Be2 H6 Yb1 (P-1, #2) was studied in r2SCAN, where its CIELAB lightness equals 39, its CIELAB a* equals 1, its color parameter b* equals 1 and its C*_ab equals 2.
Within r2SCAN shifted to the HSE06 gap, O11 Rb2 Sb4 (C2/m, #12) is found to have a refractive index n (λ → ∞) of 1.76, an optical permittivity ε_opt of 3.10, a refractive index n (λ = 589 nm) of 1.79, a double refraction at long wavelengths of 0.030, an optical anisotropy Δn (589 nm) of 0.032 and an Abbe number of 38.